Calculated properties

At the transition-state theory on rev-vdW-DF2//r2SCAN+rVV10 level, the reaction [C6H6N]* + MoO2Cl2 → Cl* + [C6H6N]MoO2Cl at a full inhibitor layer of aniline (bound by aniline → C6H6N* + ½ H2; 3.7 per nm²) on pristine Cu(110) (1.08 nm² supercell, gas pressure 10 Pa) (remark: not checked against measurements; from a constrained structure, not a true saddle; the top may be a constrained point on the way into the layer; with estimated vibrations) shows a log10 of the net rate per site in s⁻¹, ignoring competing reactions (250 °C) of -1.8, a log10 of the net rate per site in s⁻¹, ignoring competing reactions (400 °C) of -1.5 and a log10 of the net rate per site in s⁻¹, ignoring competing reactions (550 °C) of -1.3.
According to r2SCAN+rVV10, the reaction Hf(NMe2)4 → C8H23HfN4* + H* (by C-H scission, on the surface's metal atoms; Hf(NMe2)4 = tetrakis(dimethylamido)hafnium) at a full inhibitor layer of aniline (bound by aniline → C6H6N* + ½ H2; 3.9 per nm²) on Mo(110)-(2×1)-O (0.5 ML, threefold hollow sites) (surface cell area 1.82 nm²) (remark: the inhibitors move aside, over an unknown barrier) has a reacting C-H distance at the transition state of 1.72 Å, a reacting H-Mo distance at the transition state of 2.12 Å and a reacting C-Mo distance at the transition state of 3.43 Å.
According to transition-state theory on optB88-vdW//r2SCAN+rVV10, bis(hexafluoroacetylacetonato)copper adsorbed on a full inhibitor layer of aniline (bound by aniline → C6H6N* + ½ H2; 1.9 per nm²) on pristine Ru(0001) (surface cell area 1.57 nm²) (remark: not checked against measurements; with estimated vibrations) has a Arrhenius activation energy of molecular desorption (250 °C) of 2.62 eV, a log10 of the rate constant of molecular desorption in s⁻¹ (150 °C) of -9.9, a log10 of the rate constant of molecular desorption in s⁻¹ (250 °C) of -3.9 and a log10 of the rate constant of molecular desorption in s⁻¹ (350 °C) of 0.2.
At the HSE06-D3(BJ)//r2SCAN+rVV10 level, tricarbonyl(trimethylenemethane)ruthenium adsorbed on a full inhibitor layer of 3-hexyne (bound by hexyne + H* → C6H11*; 2.7 per nm²), less one molecule per cell, on amorphous WO3 with 4.1 OH per nm² (a model of tungsten's native oxide) (1.46 nm² cell) (remark: not checked against measurements; one patch of a glass that a learned potential made) shows a molecular adsorption energy (negative if bound) of -0.74 eV.
According to transition-state theory on rev-vdW-DF2//r2SCAN+rVV10, bis(acetylacetonato)dioxomolybdenum adsorbed on a full inhibitor layer of aniline (bound by aniline → C6H6N* + ½ H2; 2.7 per nm²), less one molecule per cell, on pristine W(110) (1.48 nm² supercell, gas pressure 10 Pa) (remark: not checked against measurements; with estimated vibrations) has a log10 of the equilibrium fractional coverage by the intact molecule, ignoring reactions (250 °C) of 0.0.
According to HSE06-D3(BJ)//r2SCAN+rVV10, the reaction O-[C3H9Si]* + GaCl3 → O-GaCl2* + [C3H9Si]Cl at a full inhibitor layer of (dimethylamino)trimethylsilane (bound by SiMe3(NMe2) + H* → SiC3H9* + C2H7N; 2.8 per nm²), less one molecule per cell, on amorphous SiO2 with 4.1 OH/nm² (surface cell area 1.45 nm²) (remark: not checked against measurements; one patch of a glass that a learned potential made; the slab has a lower form) has a transition-state energy (relative to the separated reactants) of 0.56 eV, an activation barrier (from the adsorbed state) of 1.66 eV, a reaction energy (from the separated reactants to the adsorbed products) of -0.35 eV and a reaction energy (from the separated reactants to the separated products) of -0.02 eV.
At the transition-state theory on r2SCAN+rVV10 level, the reaction O-H* + AlMe2(OiPr) → O-AlMe2* + iPrOH (AlMe2(OiPr) = isopropoxodimethylaluminium) at a full inhibitor layer of aniline (bound by aniline + OH* → C6H6N* + H2O; 4.5 per nm²), less one molecule per cell, on amorphous Al2O3 with 7.2 OH/nm² (1.11 nm² supercell, gas pressure 10 Pa) (remark: not checked against measurements; from a constrained structure, not a true saddle; one patch of a glass that a learned potential made; the slab has a lower form; the top may be a constrained point on the way into the layer; with estimated vibrations) shows a log10 of the net rate per site in s⁻¹, ignoring competing reactions (150 °C) of -8.2, a log10 of the net rate per site in s⁻¹, ignoring competing reactions (250 °C) of -7.8 and a log10 of the net rate per site in s⁻¹, ignoring competing reactions (350 °C) of -7.5.
At the transition-state theory on r2SCAN+rVV10 level, bis(ethylcyclopentadienyl)ruthenium adsorbed on a full inhibitor layer of (dimethylamino)dimethyl(octyl)silane (bound by SiMe2(nOct)(NMe2) → SiC12H28N* + ½ H2; 1.1 per nm²), less one molecule per cell, on bare TiN(100) (1.78 nm² cell, gas at 10 Pa) (remark: not checked against measurements; its electronic state is in doubt; with estimated vibrations) shows a log10 of the equilibrium fractional coverage by the intact molecule, ignoring reactions (250 °C) of -2.8.
At the r2SCAN+rVV10 level, the reaction Hf(NEtMe)4 → HfC12H32N4(H)* (in which the surface's O-H bond parts, with what it took from the surface in brackets; Hf(NEtMe)4 = tetrakis(ethylmethylamido)hafnium) at a full inhibitor layer of ethanol (bound by EtOH + OH* → C2H5O* + H2O; 5.9 per nm²), less one molecule per cell, on amorphous HfO2 with 6.7 OH per nm² (1.19 nm² cell) (remark: an unconfirmed saddle; one patch of a glass that a learned potential made) shows a Bader charge of the reacting O atom at the transition state of -1.34 e, a Bader charge of the reacting H atom at the transition state of 0.57 e, a Bader charge of the reacting Hf atom at the transition state of 2.40 e and a Bader charge of the reacting N atom at the transition state of -1.23 e.
At the r2SCAN+rVV10 level, MoCl5 adsorbed on a full inhibitor layer of butanethiol (bound by BuSH + OH* → C4H9S* + H2O; 3.8 per nm²) on disordered RuO2 on Ru(0001) with an OH density of 3.8 nm⁻² (ruthenium native-oxide model) (surface cell area 1.57 nm²) (remark: one patch of a glass that a learned potential made; the adsorbed precursor is ionized, so this holds only at about one per cell) shows a shortest distance from the molecule's Cl to an inhibitor's H of 2.63 Å, a height of the precursor's Mo above the undisturbed layer's top heavy atom of -0.7 Å and a net Bader charge of the adsorbed molecule of -0.58 e.
At the ωB97M-V//r2SCAN+rVV10 level, the reaction N-H* + HfCl4 → N-HfCl3* + HCl at a full inhibitor layer of pinacolborane (bound by HBpin + H* → BC6H12O2* + H2; 1.7 per nm²), less one molecule per cell, on non-crystalline Si3N4 with 4.3 surface NH2 and 4.3 surface NH per square nanometer (surface cell area 1.16 nm²) (remark: not checked against measurements; its edge-sharing tetrahedra may be unusually reactive; one patch of a glass that a learned potential made; the slab has a lower form) shows a transition-state energy (relative to the separated reactants) of -1.29 eV, an activation barrier (from the adsorbed state) of 0.92 eV, a shift of the transition-state energy by the inhibitor (inhibited less uninhibited surface, each at its best site) of 0.03 eV, a reaction energy (from the separated reactants to the adsorbed products) of -1.44 eV and a reaction energy (from the separated reactants to the separated products) of -0.98 eV.
At the transition-state theory on optB88-vdW//r2SCAN+rVV10 level, H2 adsorbed on amorphous MoO3 with 4.1 OH per nm² (a model of molybdenum's native oxide), carrying the product of O-H* + Ru(acac)3 → O-Ru(acac)2* + Hacac (1.46 nm² supercell, gas pressure 10 Pa) (remark: not checked against measurements; one patch of a glass that a learned potential made; the precursor's own reaction is doubtful) shows a log10 of the equilibrium fractional coverage by the intact molecule, ignoring reactions (250 °C) of -7.0.
According to rev-vdW-DF2//r2SCAN+rVV10, the reaction C5H14NSi* → CH3* + C4H11NSi* at a full inhibitor layer of (dimethylamino)trimethylsilane (bound by SiMe3(NMe2) → SiC5H14N* + H*; 2.7 per nm²) on clean CoSi2(111) terminated by a Si-Co-Si trilayer (surface cell area 1.10 nm²) (remark: r2SCAN+rVV10 missed its lab check on layers' densities and losses; the products may lie far above their lowest places) has a reaction energy (to the adsorbed products) of 0.39 eV.
According to r2SCAN+rVV10, the reaction Ru(acac)2(CO)2 → Ru(acac)(CO)2* + acac* (Ru(acac)2(CO)2 = bis(acetylacetonato)dicarbonylruthenium) on pristine Co(0001) (surface cell area 1.47 nm²) has a Bader charge of the reacting Ru atom at the transition state of 0.91 e.
At the optB88-vdW//r2SCAN+rVV10 level, the reaction [C4H7O]* + MoCl5 → Cl* + [C4H7O]MoCl4* at a full inhibitor layer of butanal (bound by butanal → C4H7O* + ½ H2; 5.4 per nm²) on pristine Pt(111) (surface cell area 1.67 nm²) (remark: not checked against measurements; the reference layer relaxed to a lower form) shows a reaction energy (from the separated reactants to the adsorbed products) of 0.97 eV.
At the rev-vdW-DF2//r2SCAN+rVV10 level, H2 adsorbed on a-TiO2/O-Mo(PhEt)(PhEt·H)* with 4.1 OH nm⁻², formed via O-H* + Mo(PhEt)2 → O-Mo(PhEt)(PhEt·H)* (surface cell area 1.46 nm²) (remark: not checked against measurements; one patch of a glass that a learned potential made; the precursor's own reaction is doubtful) shows a molecular adsorption energy (negative if bound) of -0.09 eV.